DFT results

Q: What does DFT (r2SCAN) give for an O atom (bonded to 2 Ga and 1 Zn; 3.08 Å from the defect) at interstitial H (charge +1; as a hydroxyl; nearest metals Zn at 2.4 Å, In at 2.5 Å, Zn at 2.6 Å, Ga at 2.8 Å and Zn at 3.5 Å) in amorphous phase of In-Ga-Zn-O with 1:3:2 cation stoichiometry (remark: not checked against measurements; a learned potential made the glass; without the cell's charged background, about 0.2 eV higher per unit of positive charge; with the core hole its sign may differ)?
A: The O 1s binding energy shift in the initial-state approximation, relative to the O mean in the pristine film is 0.08 eV and the O 1s BE shift (initial state only, same atom, defective minus pristine) is 0.13 eV.

Task: estimate the DFT (r2SCAN) result for a Ga atom (bonded to 4 O; to 5 O without the defect; 3.98 Å from the defect) at an O vacancy (charge +2; the missing O was bonded to 3 Ga; nearest metals Ga at 2.4 Å, Ga at 2.5 Å, Ga at 2.7 Å, Ga at 3.1 Å and Ga at 3.7 Å) in amorphous Ga<sub>2</sub>O<sub>3</sub> (remark: not checked against measurements; a learned potential made the glass; includes a lasting rearrangement of the glass; without the cell's charged background, about 0.2 eV higher per unit of positive charge; with the core hole its sign may differ).
Answer: Ga 1s binding energy shift in the initial-state approximation, relative to the Ga mean in the pristine film 0.30 eV and Ga 1s BE shift (initial state only, same atom, defective minus pristine) 0.12 eV

Q: What does rev-vdW-DF2 give for the dissociation of adsorbed MoCl<sub>4</sub> into adsorbed MoCl<sub>3</sub> and Cl on Al-precovered Mo(110) (14.3 Al atoms per nm²) (supercell area of 1.12 nm²) (remark: this method missed its lab check on clean surfaces' barriers; it may split as it lands; further bonds break past the saddle)?
A: The E<sub>TS</sub> − E<sub>IS</sub>, with the adsorbed reactant as initial state is 0.43 eV.

Q: What does HSE06 on r2SCAN geometries give for GaAs (F-43m) with Sb on 6.25% of the As sites (1.4×10²¹ cm⁻³) (periodic array of neutral dopants, at the undoped r2SCAN lattice, no spin-orbit coupling) (remark: not checked against measurements)?
A: The shift of the valence band maximum on doping, referenced to the host atomic cores is 0.080 eV, the VBM spectral weight is 97 %, the antimony character of the valence band edge is 11 %, the doping-induced conduction band edge shift (aligned at the host cores) is 0.087 eV, the retained spectral weight at the conduction band minimum (CBM) is 93 % and the fraction of the conduction band edge state on antimony is 1.8 %.